Simulation summary

* H/Si(001)-(2×1), H-covered everywhere but the reaction site, reaction CH3* + H* → CH4(g) (recombinative desorption) at neighbouring atoms of two dimers in one row (Si-CH3 and Si-H), lateral cell area of 2.36 nm²: transition-state theory on ωB97M-V//r2SCAN+rVV10 with a CCSD(T) cluster correction (remark: r2SCAN+rVV10 missed its lab check on barriers; a state with two lone dangling bonds may have a lower, spin-polarized form) log10 of the rate coefficient for crossing the barrier, in s⁻¹, at 400 °C -11.8, log10 of the rate coefficient for crossing the barrier, in s⁻¹, at 600 °C -6.1, log10 of the rate coefficient for crossing the barrier, in s⁻¹, at 800 °C -2.4, log10 of the rate coefficient for crossing the barrier, in s⁻¹, at 1000 °C 0.1
* silanol-terminated SiO₂(101) in the α-cristobalite structure, αOH = 4.9 OH/nm² (single silanols only), reaction O-Hf(C5H5)(NMe2)2* + H2O2 → O-Hf(C5H5)(NMe2)(OOH)* + HNMe2 (co-reactant's ligand exchange; following O-H* + HfCp(NMe2)3 → O-Hf(C5H5)(NMe2)2* + HNMe2; the grafted Hf is bonded to one O of the surface), lateral cell area of 1.63 nm²: transition-state theory on ωB97M-V//r2SCAN+rVV10 (remark: r2SCAN+rVV10 missed its lab check on barriers; a barrierless path may exist) log10(k/s⁻¹) from the adsorbed state at 400 °C 10.2
* Si₀.₅Ge₀.₅(001)-(2×1), H-covered, reaction H* + H* → H2(g) (recombinative desorption) at neighbouring atoms of two dimers in one row (Si-H and Si-H), lateral cell area of 2.46 nm²: transition-state theory on RPBE//r2SCAN+rVV10 (remark: r2SCAN+rVV10 missed its lab check on barriers; one random arrangement of the alloy) log10 of the rate coefficient for crossing the barrier, in s⁻¹, at 400 °C -1.7, log10 of the rate coefficient for crossing the barrier, in s⁻¹, at 600 °C 2.0, log10 of the rate coefficient for crossing the barrier, in s⁻¹, at 800 °C 4.3, log10 of the rate coefficient for crossing the barrier, in s⁻¹, at 1000 °C 5.9